Calculations on a neutral Zn vacancy (site 4 of 4) in MgZn7O8 in C2 (32-atom cell) with r2SCAN yield a mean outward shift of the defect site's first shell of neighbours of 0.223 Å and a largest shift of a host atom of 0.243 Å.
With r2SCAN, we obtain for $\mathrm{Va_{O}}^{×}$ (site 2 of 4) in O$_{9}$ReW$_{2}$ in No. 65 (24 atoms/cell) a mean outward shift of the defect site's first shell of neighbours of 0.179 Å and a largest shift of a host atom of 0.360 Å.
Calculations on $\mathrm{Va_{In}}^{×}$ (next to 1 In and 3 Se) in Ga$_{2}$In$_{2}$SSe$_{3}$ in No. 156 (32 atoms/cell) with r2SCAN+D3(BJ) yield a mean outward shift of the defect site's first shell of neighbours of 0.170 Å and a largest shift of a host atom of 1.446 Å.
With HSE06, we obtain for $\mathrm{Se_{S}}^{×}$ (site 1 of 4) in S$_{6}$SeSn$_{4}$Te in No. 8 (24 atoms/cell) a mean outward shift of the defect site's first shell of neighbours of 0.013 Å and a largest shift of a host atom of 0.017 Å.